Task: estimate the r²SCAN+U+rVV10 result for Cu₂O(SeO₄) [P4₁2₁2, No. 92].
Answer: volumetric mass density 5.15 g/cm^3 and E_hull (compound itself excluded from the hull) 64 meV/atom

Q: What does r2SCAN give for NiSiSb [P21/c]?
A: The volumetric mass density is 6.76 g/cm^3, the E_hull (compound itself excluded from the hull) is 181 meV/atom, the E_coh per atom is 4.09 eV/atom and the DOS(EF) is 0.11 per eV per atom.

Task: estimate the r²SCAN+rVV10 result for YScSe₃ [Cmcm, No. 63] (spin-unpolarized).
Answer: volumetric mass density 5.26 g/cm^3 and E_coh per atom 5.41 eV/atom

Task: estimate the r2SCAN result for Nb₅Si₂ [C2/m, No. 12].
Answer: volumetric mass density 7.43 g/cm^3, E_hull (compound itself excluded from the hull) 51 meV/atom, E_coh per atom 6.44 eV/atom and DOS(EF) 0.68 per eV per atom

Task: estimate the r2SCAN result for Co₂Pt₃ [P3̄m1, No. 164].
Answer: volumetric mass density 16.82 g/cm^3, E_hull (compound itself excluded from the hull) 73 meV/atom, E_coh per atom 5.37 eV/atom and DOS(EF) 0.87 per eV per atom

Q: What does r2SCAN give for Al₂Mo₂O₇ [P1̄, No. 2]?
A: The volumetric mass density is 5.40 g/cm^3, the E_hull (compound itself excluded from the hull) is 79 meV/atom and the E_coh per atom is 6.06 eV/atom.

Task: estimate the r2SCAN result for Ba2SiSb6 [C2/m].
Answer: volumetric mass density 5.61 g/cm^3, E_hull (compound itself excluded from the hull) 42 meV/atom, E_coh per atom 3.24 eV/atom and DOS(EF) 0.11 per eV per atom

Task: estimate the r²SCAN+rVV10 result for ScAlNb₂Te₆ [Imm2, No. 44].
Answer: volumetric mass density 6.02 g/cm^3, E_hull (compound itself excluded from the hull) 41 meV/atom and E_coh per atom 4.40 eV/atom

Task: estimate the r2SCAN result for Fe₄CoB₃ [Fmm2, No. 42].
Answer: volumetric mass density 7.32 g/cm^3, E_hull (compound itself excluded from the hull) 53 meV/atom, E_coh per atom 5.45 eV/atom and DOS(EF) 0.54 per eV per atom

Q: What does r²SCAN+rVV10 give for CoO(OH) [R3m]?
A: The volumetric mass density is 5.02 g/cm^3, the E_hull (compound itself excluded from the hull) is 12 meV/atom and the E_coh per atom is 4.55 eV/atom.
In the lab, CoO(OH) (heterogenite, R-3m) shows a density of 4.931 g/cm³ (calculated from X-ray cell).

Task: estimate the r2SCAN result for Sr₂SbF [I4̄2d, No. 122].
Answer: volumetric mass density 4.52 g/cm^3, E_hull (compound itself excluded from the hull) 247 meV/atom and E_coh per atom 3.90 eV/atom

Q: What does r²SCAN+rVV10 give for CuNbO₃(CO₂) [P2₁, No. 4]?
A: The volumetric mass density is 3.72 g/cm^3, the E_hull (compound itself excluded from the hull) is 151 meV/atom and the E_coh per atom is 5.87 eV/atom.

Q: What does r²SCAN+rVV10 give for Lu₃RhO₆ [P2₁/c, No. 14]?
A: The volumetric mass density is 10.01 g/cm^3, the E_hull (compound itself excluded from the hull) is 88 meV/atom and the E_coh per atom is 6.73 eV/atom.

Task: estimate the r2SCAN result for Ti3MoN5 [P-1].
Answer: volumetric mass density 5.86 g/cm^3, E_coh per atom 6.29 eV/atom and DOS(EF) 0.18 per eV per atom

Task: estimate the r2SCAN result for PdRuMoO₆ [P312, No. 149].
Answer: volumetric mass density 6.83 g/cm^3, E_hull (compound itself excluded from the hull) 143 meV/atom, E_coh per atom 4.98 eV/atom and DOS(EF) 0.20 per eV per atom

Task: estimate the r2SCAN result for Li3Nb3Mo4B20 [Immm].
Answer: volumetric mass density 5.76 g/cm^3, E_hull (compound itself excluded from the hull) 33 meV/atom, E_coh per atom 6.23 eV/atom and DOS(EF) 0.19 per eV per atom